rev-vdW-DF2 on r2SCAN+rVV10 geometries run on hydrogenated amorphous silicon carbonitride (SiCN:H) with 39% H (modelled as Si36N22C28H54), reaction Si-H + CH3OH → Si-OCH3 + H2 of one molecule with one Si-H bond, at one 1.5 Å bond picked for a low transition state, with the attacked Si bonded to 2 H, 1 N and 1 C, and the leaving H to 1 Si (remark: barely checked against measurements; the glass is a bond-switching model; probably about 0.2 eV too low, to judge by coupled cluster on molecules) finished: E_TS (vs. free gas + empty glass) = 0.89 eV, reaction barrier measured from the molecule's most stable state beside the bond = 1.45 eV